Formula, Case, Functional, Remark, "pre-modification mean ICOHP of the back bonds to In that survive, at surface P that becomes bonded to 1 added I [eV]", "Bond-averaged ICOHP for intact back bonds from surface P with 1 added I to neighboring In, after modification [eV]"
I/InP(110) with 1.4 I atoms nm⁻² adsorbed on the originally clean surface, surface unit cell of 1.47 nm², r2SCAN+rVV10, from a provisional projection, -4.80, -4.10